Calculated properties

Crystal & Symmetry & Case & experiment & Theory & Result \\
\hline
Li6Zr2O7 & C2/c & - & - & r²SCAN & net spin moment 0.0 μB per atom \\
Ga2GeO5 & Pnnm & - & - & r²SCAN & modulus of rigidity (G) 63 GPa; modulus of elasticity in tension 163 GPa \\
tetragonal RhPdSb & P4/nmm & - & - & r²SCAN & relative energy of the half-Heusler phase 109 meV atom⁻¹ \\
orthorhombic CrZrN$_{2}$ & Pnma & - & - & r²SCAN & bulk modulus 246 GPa \\
hexagonal CdTe & - & - & - & r2SCAN+rVV10 & net spin moment 0.0 μB per atom \\
monoclinic CaCrF$_{5}$ (11$\bar{2}$) surface & C2/c & - & - & r²SCAN & surface energy γ 0.6 J m-2 \\
PbSb2O6-type MnSb$_{2}$O$_{6}$ (0001) surface & - & - & - & r2SCAN+U & IP 6.5 eV \\
AsF5 & P63/mmc & (20-21) surface & - & r2SCAN+rVV10 & surface energy γ 0.1 J m-2 \\
tetragonal Al$_{2}$CTe (101) surface & I$\bar{4}$2d & - & - & r²SCAN & IP 4.7 eV \\
Sr2SiO4 & P-3m1 & - & - & r²SCAN & modulus of rigidity (G) 34 GPa; modulus of elasticity in tension 89 GPa \\
monoclinic In$_{2}$Ge$_{2}$O$_{7}$ & - & - & band gap 4.43 eV & HSE06 & calculated E$_{g}$ 3.9 eV \\
rhombohedral Tb$_{2}$TeS & R3m & - & - & r²SCAN & theoretical density 7.90 g/cm3; ΔE vs. competing phases -15 meV atom⁻¹; density of states at the Fermi level 0.08 per eV per atom \\
monoclinic Cs$_{3}$Au & C2/m & - & - & optB86b-vdW & exfoliation energy 12.2 meV Å⁻²; ionisation energy of a free-standing layer 2.26 eV; total magnetic moment per area of an isolated single layer 0 μB per nm²; calculated band gap increase from bulk to freestanding monolayer 0.00 eV; work function difference ΔΦ between the two faces of a free-standing layer 0.00 eV \\
rock-salt CaS & - & - & cohesive energy 4.85 eV per atom (rock-salt) & AFQMC on cohesion (with the RPA's size correction) & AFQMC atomization energy per atom 4.91 eV/atom; correlation fraction of the cohesive energy (E$_{coh}$^corr/E$_{coh}$) 27 % \\
tetragonal LaFe$_{9}$Si$_{4}$ (211) surface & I4/mcm & - & - & r²SCAN & surface energy γ 2.0 J m-2 \\
monoclinic Ba$_{3}$Mo$_{2}$O$_{8}$ & C2/c & - & - & HSE06 & calculated minimum direct energy gap 2.19 eV \\